Computed values

At the DFT-r2SCAN level, Ga₂MoNb₅ [P-4m2] shows a mass density of 8.64 g/cm3, an E_compound − E_competing phases of 88 meV/atom, a cohesive energy of 5.64 eV per atom and a DOS(E_F) of 1.30 per eV per atom.

According to DFT-r2SCAN, Al₂CaN₂ [P6₃/mmc] has a mass density of 3.16 g/cm3, an E_compound − E_competing phases of 170 meV/atom and a cohesive energy of 4.91 eV per atom.

At the DFT-r2SCAN level, AlGePN₄ [I2₁2₁2₁] shows a mass density of 4.32 g/cm3, an E_compound − E_competing phases of -18 meV/atom and a cohesive energy of 4.99 eV per atom.

At the r2SCAN+rVV10 level, zirconium selenite [R-3] shows a mass density of 3.93 g/cm3, an E_compound − E_competing phases of 35 meV/atom and a cohesive energy of 4.95 eV per atom. Experiment gives Zr(SeO3)2 (phase not stated) a density of 4.3 g/cm³.